| Crystal | Space group | System | Theory | Result |
|---|---|---|---|---|
| HgCd4Ga2Se8 | I-4m2 | - | r2SCAN+rVV10 | density 5.84 g/cm³; energy above competing phases 27 meV/atom; cohesive energy 2.89 eV/atom |
| Li4SrCu2 | Cmmm | (010)-oriented surface, sites: 1 | RPA, on RPBE's structures | adsorption energy of H in the RPA -0.69 eV; adsorption energy of CO in the RPA -0.93 eV; adsorption energy of H less that of CO in the RPA 0.24 eV |
| Ca5ZnO6 | C2/m | - | r²SCAN | volume 13.1 Å³/atom |
| Zr2Cu2Ga3 | I4/mmm | - | r²SCAN | shear modulus 32 GPa; Young's modulus 89 GPa |
| BeSnAsP | Cc | (22-3)-oriented surface | r2SCAN+rVV10 | surface energy 1.11 J/m2 |
| Ba2CoSi2O7 | P-42_1m | (001)-oriented surface | r²SCAN | surface energy 0.97 J/m2 |
| PdTe4 | Pmna | - | r²SCAN | density 7.04 g/cm³; energy above competing phases 72 meV/atom; cohesive energy 2.76 eV/atom; states at Fermi level 0.40 per eV per atom |
| CrB-type LaGa | - | - | r²SCAN | net moment 0.04 μB/atom |